{"compound": "gas-phase protolysis Si(CH3)3(N(CH3)2) + HI → SiI(CH3)2(N(CH3)2) + CH4", "method": "ωB97X-D3(BJ)", "reaction entropy at 298 K and 1 bar [J/(mol K)]": -11.7, "zero-point contribution to the reaction enthalpy [kJ/mol]": 11.4}
{"compound": "homogeneous gas reaction SiH₂I₂ + SiCl₂ → SiH₂ISiCl₂I (bond insertion)", "method": "ωB97X-D3(BJ)", "reaction entropy at 298 K and 1 bar [J/(mol K)]": -163.6, "zero-point contribution to the reaction enthalpy [kJ/mol]": 5.0}
{"compound": "gas-phase reaction MoOF4 + SiH3OH → Mo(OSiH3)(OH)F4", "system": "second reactant: a molecular model of a lone silanol, in its smallest model; surface modeled: silica", "method": "ωB97X-D3(BJ)", "reaction entropy at 298 K and 1 bar [J/(mol K)]": -161.4, "zero-point contribution to the reaction enthalpy [kJ/mol]": 5.5}
{"compound": "gas-phase reaction Ti(N(CH3)2)4 + cyclo[CH2SiH2CH2SiH2] → Ti(CH2SiH2CH2SiH2N(CH3)2)(N(CH3)2)3", "system": "second reactant: a molecular model of a carbosilane ring of two Si; surface modeled: a low-k organosilicate", "method": "ωB97X-D3(BJ)", "reaction entropy at 298 K and 1 bar [J/(mol K)]": -175.3, "zero-point contribution to the reaction enthalpy [kJ/mol]": 8.4}
{"compound": "gas-phase reaction Ru(C2H5)Cp(CO)2 + SiH3OH → Ru(OSiH3)Cp(CO)2 + C2H6", "system": "second reactant: a molecular model of a lone silanol, in its smallest model; surface modeled: silica", "method": "ωB97X-D3(BJ)", "reaction entropy at 298 K and 1 bar [J/(mol K)]": -14.5, "zero-point contribution to the reaction enthalpy [kJ/mol]": 0.4}
{"compound": "gas-phase conversion of MoOCl₃ to MoO(N(CH₃)₂)Cl₂ by SiH₃N(CH₃)₂ with SiH₃Cl as the byproduct", "method": "ωB97X-D3(BJ)", "reaction entropy at 298 K and 1 bar [J/(mol K)]": -24.0, "zero-point contribution to the reaction enthalpy [kJ/mol]": 0.8}
{"compound": "gas-phase addition Nb((CH3)3CN)(N(CH3)2)3 + HCl → Nb((CH3)3CNH)(N(CH3)2)3Cl", "method": "ωB97X-D3(BJ)", "reaction entropy at 298 K and 1 bar [J/(mol K)]": -151.3, "zero-point contribution to the reaction enthalpy [kJ/mol]": 20.0}
{"compound": "gas-phase reaction WCl5 + Si(OH)2(OSiH3)2 → W(OSi(OH)(OSiH3)2)Cl4 + HCl", "system": "second reactant: a molecular model of a geminal silanol; surface modeled: silica", "method": "ωB97X-D3(BJ)", "reaction entropy at 298 K and 1 bar [J/(mol K)]": -47.7, "zero-point contribution to the reaction enthalpy [kJ/mol]": -7.5}
{"compound": "reaction of TaF₅ with H₂O₂ to form Ta(OOH)F₄ and HF in the gas phase", "method": "ωB97X-D3(BJ)", "reaction entropy at 298 K and 1 bar [J/(mol K)]": -14.1, "zero-point contribution to the reaction enthalpy [kJ/mol]": -4.2}
{"compound": "metathesis reaction TaBr₅ + SiH₂Cl₂ → TaHBr₄ + SiHBrCl₂ in the gas phase", "method": "ωB97X-D3(BJ)", "reaction entropy at 298 K and 1 bar [J/(mol K)]": 19.6, "zero-point contribution to the reaction enthalpy [kJ/mol]": 0.1}
{"compound": "the gas-phase addition MoO2F2 + Si2H6 → Mo(SiH3O)2F2", "method": "ωB97X-D3(BJ)", "reaction entropy at 298 K and 1 bar [J/(mol K)]": -120.4, "zero-point contribution to the reaction enthalpy [kJ/mol]": 7.4}
{"compound": "reaction of TiF₄ with SiH₂Cl₂ to form Ti(SiHCl₂)F₃ and HF in the gas phase", "method": "ωB97X-D3(BJ)", "reaction entropy at 298 K and 1 bar [J/(mol K)]": 7.8, "zero-point contribution to the reaction enthalpy [kJ/mol]": -2.9}
{"compound": "bimolecular gas-phase abstraction step OH + SiH(CH₃)₃ → H₂O + Si(CH₃)₃", "method": "ωB97X-D3(BJ)", "reaction entropy at 298 K and 1 bar [J/(mol K)]": 11.0, "zero-point contribution to the reaction enthalpy [kJ/mol]": 9.2}
{"compound": "the gas-phase silylation RhH(CO)4 + Si2H6 → Rh(SiH3)(CO)4 + SiH4", "method": "ωB97X-D3(BJ)", "reaction entropy at 298 K and 1 bar [J/(mol K)]": -18.8, "zero-point contribution to the reaction enthalpy [kJ/mol]": 0.2}
{"compound": "the gas-phase protolysis Zn(CH3)2 + N2H4 → Zn(NH2NH)(CH3) + CH4", "method": "ωB97X-D3(BJ)", "reaction entropy at 298 K and 1 bar [J/(mol K)]": -5.3, "zero-point contribution to the reaction enthalpy [kJ/mol]": -3.9}
{"compound": "gas-phase oxidative addition MoHCp(CO)2 + SiH4 → MoH2(SiH3)Cp(CO)2", "method": "ωB97X-D3(BJ)", "remark": "the bond is only partly broken in the product", "reaction entropy at 298 K and 1 bar [J/(mol K)]": -154.3, "zero-point contribution to the reaction enthalpy [kJ/mol]": 10.0}
{"compound": "the gas-phase reaction CH3C(O)OH + cyclo[OSiH2OSiH2] → CH3C(O)OSiH2OSiH2OH", "system": "second reactant: a molecular model of a siloxane ring of two Si; surface modeled: silica", "method": "ωB97X-D3(BJ)", "reaction entropy at 298 K and 1 bar [J/(mol K)]": -139.0, "zero-point contribution to the reaction enthalpy [kJ/mol]": 3.6}
{"compound": "gas-phase ligand exchange Ru(acac)2(CO)2 + Si2H6 → RuH(acac)(CO)2 + CH3C(O)CHC(CH3)OSiH2SiH3", "system": "acac: acetylacetonate", "method": "ωB97X-D3(BJ)", "reaction entropy at 298 K and 1 bar [J/(mol K)]": 41.8, "zero-point contribution to the reaction enthalpy [kJ/mol]": 2.9}
{"compound": "gas-phase reaction MoO2Br2 + HOSiH2OSiH2OH → MoO2(OSiH2OSiH2OH)Br + HBr", "system": "second reactant: a molecular model of a pair of neighbouring silanols; surface modeled: silica", "method": "ωB97X-D3(BJ)", "remark": "the new group bends back onto the metal, which a surface may not allow", "reaction entropy at 298 K and 1 bar [J/(mol K)]": -49.1, "zero-point contribution to the reaction enthalpy [kJ/mol]": -9.0}
{"compound": "metathesis reaction TiI₄ + Al(C₂H₅)₃ → Ti(C₂H₅)I₃ + Al(C₂H₅)₂I in the gas phase", "method": "ωB97X-D3(BJ)", "reaction entropy at 298 K and 1 bar [J/(mol K)]": 27.9, "zero-point contribution to the reaction enthalpy [kJ/mol]": -0.3}
{"compound": "gas-phase reaction Si(CH3)2(N(CH3)2)2 + Si(OH)(CH3)(OSiH3)2 → Si(CH3)(OSiH3)2(OSi(CH3)2(N(CH3)2)) + HN(CH3)2", "system": "second reactant: a molecular model of a silanol beside a methyl; surface modeled: a low-k organosilicate", "method": "ωB97X-D3(BJ)", "reaction entropy at 298 K and 1 bar [J/(mol K)]": -49.7, "zero-point contribution to the reaction enthalpy [kJ/mol]": 8.4}
{"compound": "gas-phase protolysis Rh(Me-amd)(CO)2 + HCl → RhCl(CO)2 + HMe-amd", "system": "HMe-amd: N,N'-dimethylacetamidine, Me-amd: N,N'-dimethylacetamidinate", "method": "ωB97X-D3(BJ)", "reaction entropy at 298 K and 1 bar [J/(mol K)]": 44.7, "zero-point contribution to the reaction enthalpy [kJ/mol]": 11.7}
{"compound": "the gas-phase addition MoO2Cl2 + H2O → MoO(OH)2Cl2", "method": "ωB97X-D3(BJ)", "reaction entropy at 298 K and 1 bar [J/(mol K)]": -148.7, "zero-point contribution to the reaction enthalpy [kJ/mol]": 8.2}
{"compound": "gas-phase reaction HfI4 + SiCl(OSiH3)3 → HfClI3 + SiI(OSiH3)3", "system": "second reactant: a molecular model of a chloride; surface modeled: silica", "method": "ωB97X-D3(BJ)", "reaction entropy at 298 K and 1 bar [J/(mol K)]": 1.8, "zero-point contribution to the reaction enthalpy [kJ/mol]": -0.1}